First-principles data

| formula | symmetry | system | method | remark | result |
|---|---|---|---|---|---|
| tetragonal Pd<sub>2</sub>Hf | I4/mmm, tetragonal | Pt on the Pd site, 1/18 substitution | r2SCAN | - | unit-cell parameter a 3.400 Å; c 8.721 Å; ⟨d<sub>NN</sub>⟩ (dopant site, 10-fold coordination) 2.832 Å; relative change in mean atomic volume 0.125 % |
| TaNbO5 | Pm | - | PBEsol | - | calculated largest energy gap near the Fermi level 1.780 eV; calculated energy gap between occupied and unoccupied states 1.780 eV |
| Sr3CrN3 | P63/m | (0001) surface, 13.1 Å film | PBEsol | doubtful | calculated electronic band gap 0.00 eV |
| cubic EuB<sub>6</sub> | Pm-3m, cubic | (110) face, film 5.8 angstroms in thickness | r²SCAN+rVV10 | doubtful: it includes the strain energy of another functional's geometry | surface energy 3.28 J m⁻² |